First-principles data

Calculations on Rh7Ir3 intermetallic (C2/m) with r²SCAN yield an elastic constant C11 of 569 GPa, an elastic constant C12 of 217 GPa, an elastic constant C13 of 150 GPa, an elastic constant C22 of 504 GPa, an elastic constant C23 of 217 GPa and an elastic constant C33 of 570 GPa.

With r²SCAN, we obtain for La4PN2 (Cmcm) an elastic constant C11 of 140 GPa, an elastic constant C12 of 52.3 GPa, an elastic constant C13 of 48.9 GPa, an elastic constant C22 of 129 GPa, an elastic constant C23 of 63.1 GPa and an elastic constant C33 of 116 GPa.

With r2SCAN+U, we obtain for CaMn2P4O14 (P1) an elastic constant C45 of 3.9 GPa, an elastic constant C46 of -2.7 GPa and an elastic constant C56 of -3.7 GPa.

With r²SCAN, we obtain for La4In (P21/c) an elastic constant C11 of 47.2 GPa, an elastic constant C12 of 24.9 GPa, an elastic constant C13 of 19.1 GPa, an elastic constant C22 of 63.4 GPa, an elastic constant C23 of 24.0 GPa and an elastic constant C33 of 59.5 GPa.